Calculated properties

At the r2SCAN level, an O atom (bonded to 3 In and 1 Zn; to 2 In and 2 Zn without the defect; 2.70 Å from the defect) at interstitial H (charge -1; as a hydroxyl; nearest metals Zn at 2.3 Å, Zn at 2.4 Å, In at 2.7 Å, In at 2.7 Å and In at 3.1 Å) in In-Ga-Zn oxide (amorphous, 5:1:6 metal atomic ratio) (remark: such values missed their lab check; a learned potential made the glass; metals trap two of the electrons, and in HSE06 such forms are almost never as stable as charge +1; includes a lasting rearrangement of the glass) shows a ¹⁷O quadrupole coupling C_Q (eQV_zz/h) of 2.06 MHz and an asymmetry parameter η of the electric field gradient tensor of 0.81.
According to HSE06 on r²SCAN geometries, an O atom (of a hydroxyl; neighbours Zn at 2.04 Å (which has 4 O), Zn at 2.09 Å (5 O), In at 2.15 Å (6 O); H at 0.987 Å; 0.99 Å from the defect) at interstitial H (charge +1; as a hydroxyl; nearest metals Zn at 2.4 Å, Zn at 2.5 Å, Zn at 2.6 Å, In at 2.7 Å and Zn at 2.9 Å) in amorphous InGaZnO4 (remark: such values missed their lab check; a learned potential made the glass; includes a lasting rearrangement of the glass) has a ¹⁷O quadrupole coupling C_Q (eQV_zz/h) of -5.19 MHz and an asymmetry parameter η of the electric field gradient tensor of 0.61.
According to HSE06 on r²SCAN geometries, an O atom (bonded to 3 Ga; 3.29 Å from the defect) at interstitial H (charge -1; as a hydroxyl; nearest metals Ga at 2.6 Å, Ga at 2.6 Å, Ga at 2.8 Å, Ga at 2.9 Å and Ga at 3.1 Å) in amorphous Ga2O3 (remark: such values missed their lab check; a learned potential made the glass; metals trap two of the electrons, and in HSE06 such forms are almost never as stable as charge +1; includes a lasting rearrangement of the glass) has a ¹⁷O quadrupole coupling C_Q (eQV_zz/h) of 6.70 MHz.
At the r2SCAN level, an O atom (bonded to 2 In and 2 Zn at 1.92 to 2.48 Å) in amorphous In-Ga-Zn oxide (In:Ga:Zn = 2:1:3) (defect-free, quenched sample 2) (remark: such values missed their lab check; a learned potential made the glass) shows a ¹⁷O quadrupole coupling C_Q (eQV_zz/h) of 3.46 MHz and an asymmetry parameter η of the electric field gradient tensor of 0.07.
According to r2SCAN, an O atom (bonded to 3 Ga; 2.89 Å from the defect) at an O vacancy (charge 0; the missing O was bonded to 1 In, 1 Ga and 2 Zn; nearest metals Ga at 1.5 Å, Zn at 1.5 Å, Zn at 2.3 Å, In at 2.7 Å and Ga at 3.4 Å) in In-Ga-Zn oxide (amorphous, 1:3:2 metal atomic ratio) (remark: such values missed their lab check; a learned potential made the glass) has a ¹⁷O quadrupole coupling C_Q (eQV_zz/h) of 6.12 MHz and an asymmetry parameter η of the electric field gradient tensor of 0.26.
At the LAK on r²SCAN geometries level, an O atom (bonded to 2 In and 2 Zn; 3.19 Å from the defect) at an O vacancy (charge +2; the missing O was bonded to 2 In and 1 Ga; nearest metals In at 2.3 Å, In at 2.3 Å, Ga at 2.4 Å, Zn at 2.6 Å and Zn at 3.4 Å) in In-Ga-Zn oxide (amorphous, 4:2:3 metal atomic ratio) (remark: such values missed their lab check; a learned potential made the glass) shows a ¹⁷O quadrupole coupling C_Q (eQV_zz/h) of -1.93 MHz.
At the r2SCAN level, an O atom (bonded to 4 In at 2.05 to 2.35 Å) in In2O3 in the amorphous phase (defect-free, quenched sample 2) (remark: such values missed their lab check; a learned potential made the glass) shows a ¹⁷O quadrupole coupling C_Q (eQV_zz/h) of -2.39 MHz and an asymmetry parameter η of the electric field gradient tensor of 0.56.
According to HSE06 on r²SCAN geometries, an O atom (bonded to 4 In; 3.11 Å from the defect) at an O vacancy holding one H (charge +1; as H on metal; the missing O was bonded to 1 In and 3 Zn; nearest metals In at 2.0 Å, Zn at 2.1 Å, Zn at 2.2 Å, Zn at 2.7 Å and Zn at 3.2 Å) in In-Ga-Zn oxide (amorphous, 3:1:1 metal atomic ratio) (remark: such values missed their lab check; a learned potential made the glass; the sign means little, as η is near 1) has a ¹⁷O quadrupole coupling C_Q (eQV_zz/h) of -2.60 MHz.
According to LAK on r²SCAN geometries, an O atom (bonded to 3 In and 1 Ga; 2.78 Å from the defect) at an O vacancy (charge +2; the missing O was bonded to 4 In; nearest metals In at 2.0 Å, In at 2.2 Å, In at 2.3 Å, In at 3.0 Å and Ga at 3.2 Å) in a-InGaO (In:Ga = 3:1) (remark: such values missed their lab check; a learned potential made the glass) has a ¹⁷O quadrupole coupling C_Q (eQV_zz/h) of 4.15 MHz.
According to r²SCAN with semicore states, an O atom (bonded to 4 In at 2.16 to 2.31 Å) in a-InZnO (In:Zn = 1:1) (defect-free, quenched sample 3) (remark: such values missed their lab check; a learned potential made the glass) has a ¹⁷O quadrupole coupling C_Q (eQV_zz/h) of 1.58 MHz.
According to r2SCAN, an O atom (bonded to 2 In and 2 Ga; 2.72 Å from the defect) at an O vacancy (charge +2; the missing O was bonded to 2 In and 2 Ga; nearest metals In at 2.1 Å, Ga at 2.4 Å, Ga at 2.5 Å, In at 2.5 Å and Ga at 3.6 Å) in a-InGaO (In:Ga = 1:2) (remark: such values missed their lab check; a learned potential made the glass) has a ¹⁷O quadrupole coupling C_Q (eQV_zz/h) of 2.68 MHz and an asymmetry parameter η of the electric field gradient tensor of 0.47.
At the HSE06 on r²SCAN geometries level, an O atom (bonded to 4 In; 3.11 Å from the defect) at an O vacancy (charge 0; the missing O was bonded to 2 In and 1 Zn; nearest metals In at 1.4 Å, In at 2.1 Å, Zn at 2.2 Å, In at 3.2 Å and Zn at 3.3 Å) in In-Ga-Zn oxide (amorphous, 5:1:3 metal atomic ratio) (remark: such values missed their lab check; a learned potential made the glass) shows a ¹⁷O quadrupole coupling C_Q (eQV_zz/h) of 2.52 MHz.
According to LAK on r²SCAN geometries, an O atom (bonded to 2 In and 1 Ga; 3.55 Å from the defect) at an O vacancy holding one H (charge +1; as H on metal; the missing O was bonded to 4 In; nearest metals In at 2.0 Å, In at 2.3 Å, In at 2.5 Å, In at 2.7 Å and In at 3.6 Å) in In-Ga-Zn oxide (amorphous, 2:1:1 metal atomic ratio) (remark: such values missed their lab check; a learned potential made the glass) has a ¹⁷O quadrupole coupling C_Q (eQV_zz/h) of 4.40 MHz.
At the HSE06 on r²SCAN geometries level, an O atom (bonded to 4 In at 2.16 to 2.37 Å) in amorphous In-Zn oxide (In:Zn = 2:1) (defect-free, quenched sample 2) (remark: such values missed their lab check; a learned potential made the glass) shows a ¹⁷O quadrupole coupling C_Q (eQV_zz/h) of -2.73 MHz.
At the LAK on r²SCAN geometries level, an O atom (neighbours Ga at 1.96 Å (which has 4 O), Zn at 2.01 Å (4 O), In at 2.05 Å (4 O); 1.81 Å from the defect) at an O vacancy (charge +2; the missing O was bonded to 3 In and 1 Ga; nearest metals Ga at 1.6 Å, In at 2.1 Å, In at 2.5 Å, In at 2.8 Å and In at 3.3 Å) in In-Ga-Zn oxide (amorphous, 4:1:1 metal atomic ratio) (remark: such values missed their lab check; a learned potential made the glass) shows a ¹⁷O quadrupole coupling C_Q (eQV_zz/h) of 4.07 MHz and an asymmetry parameter η of the electric field gradient tensor of 0.64.
At the LAK on r²SCAN geometries level, an O atom (bonded to 1 In, 2 Ga and 1 Zn; 3.51 Å from the defect) at an O vacancy holding two H (charge +2; as one H on metal and a hydroxyl; the missing O was bonded to 2 In and 1 Ga; nearest metals In at 2.1 Å, In at 2.4 Å, Ga at 2.4 Å, Ga at 3.2 Å and Zn at 3.5 Å) in amorphous In-Ga-Zn oxide (In:Ga:Zn = 3:1:2) (remark: such values missed their lab check; a learned potential made the glass) shows a ¹⁷O quadrupole coupling C_Q (eQV_zz/h) of -2.26 MHz.
At the r2SCAN level, an O atom (bonded to 1 In, 1 Ga and 2 Zn; 3.37 Å from the defect) at an O vacancy holding two H (charge +2; as one H on metal and a hydroxyl; the missing O was bonded to 2 In and 2 Zn; nearest metals In at 2.0 Å, Zn at 2.5 Å, In at 2.8 Å, Zn at 3.1 Å and Zn at 3.5 Å) in In-Ga-Zn oxide (amorphous, 1:1:2 metal atomic ratio) (remark: such values missed their lab check; a learned potential made the glass) shows a ¹⁷O quadrupole coupling C_Q (eQV_zz/h) of 4.23 MHz and an asymmetry parameter η of the electric field gradient tensor of 0.67.
At the LAK on r²SCAN geometries level, an O atom (bonded to 4 Zn; 2.83 Å from the defect) at an O vacancy holding one H (charge -1; as H on metal; the missing O was bonded to 4 Zn; nearest metals Zn at 1.8 Å, Zn at 1.8 Å, Zn at 2.2 Å, Zn at 2.7 Å and Zn at 3.3 Å) in a-GaZnO (Ga:Zn = 1:5) (remark: such values missed their lab check; a learned potential made the glass; metals trap two of the electrons, and in HSE06 such forms are almost never as stable as charge +1; the sign means little, as η is near 1) shows a ¹⁷O quadrupole coupling C_Q (eQV_zz/h) of -2.04 MHz.
At the HSE06 on r²SCAN geometries level, an O atom (bonded to 1 In and 3 Zn; 2.90 Å from the defect) at an O vacancy (charge +2; the missing O was bonded to 1 In and 2 Zn; nearest metals In at 2.3 Å, Zn at 2.6 Å, Zn at 2.9 Å, Zn at 2.9 Å and Zn at 3.1 Å) in In-Ga-Zn oxide (amorphous, 1:3:6 metal atomic ratio) (remark: such values missed their lab check; a learned potential made the glass) shows a ¹⁷O quadrupole coupling C_Q (eQV_zz/h) of -1.55 MHz.
According to r2SCAN, an O atom (bonded to 2 In and 1 Ga; 3.06 Å from the defect) at interstitial H (charge -1; as a hydroxyl; nearest metals In at 2.6 Å, Ga at 2.7 Å, In at 2.7 Å, In at 2.7 Å and In at 2.8 Å) in In-Ga-Zn oxide (amorphous, 10:1:1 metal atomic ratio) (remark: such values missed their lab check; a learned potential made the glass; it may ionize in a larger cell; metals trap two of the electrons, and in HSE06 such forms are almost never as stable as charge +1) has a ¹⁷O quadrupole coupling C_Q (eQV_zz/h) of -3.53 MHz and an asymmetry parameter η of the electric field gradient tensor of 0.72.
According to HSE06 on r²SCAN geometries, an O atom (bonded to 3 Ga; 3.50 Å from the defect) at an O vacancy holding two H (charge +2; as one H on metal and a hydroxyl; the missing O was bonded to 1 In and 3 Ga; nearest metals Ga at 1.9 Å, Ga at 2.2 Å, Ga at 2.3 Å, In at 2.5 Å and Ga at 3.6 Å) in a-InGaO (In:Ga = 1:5) (remark: such values missed their lab check; a learned potential made the glass) has a ¹⁷O quadrupole coupling C_Q (eQV_zz/h) of 4.25 MHz.